| crystal | space group | case | measured | method | result |
|---|---|---|---|---|---|
| Al2 Mn1 Ni1 | P4/mmm | - | - | DFT-PBEsol | density of states within about 0.2 eV of the Fermi level 0.478 states/eV per atom; mean Fermi velocity 4.198 10⁵ m/s; spin polarisation near the Fermi level -18.52 %; largest spin moment on one atom 2.203 μB |
| L21 MnPd2Ge | - | - | - | DFT-PBE | density of states within about 0.2 eV of the Fermi level 0.517 states/eV per atom; mean Fermi velocity 5.623 10⁵ m/s; spin polarisation near the Fermi level -2.73 %; largest spin moment on one atom 3.858 μB |
| dhcp aluminum | - | P63/mmc starting geometry | Al (Fm-3m): shear modulus = 26.5 GPa (isotropic-solid value), Young's modulus = 70 GPa (thin rod) | DFT (LDA) | density of states within about 0.2 eV of the Fermi level 0.400 states/eV per atom; mean Fermi velocity 13.08 10⁵ m/s; shear modulus (Hill average) 30.32 GPa; Young's modulus (Hill average) 81.15 GPa; elastic constant C11 128.9 GPa; elastic constant C12 61.91 GPa |
| Co1 Ir1 Si2 | P4/mmm | - | - | DFT-PBE | density of states within about 0.2 eV of the Fermi level 0.776 states/eV per atom; mean Fermi velocity 3.100 10⁵ m/s; shear modulus (Hill average) 48.49 GPa; Young's modulus (Hill average) 136.0 GPa; elastic constant C11 255.1 GPa; elastic constant C12 223.2 GPa |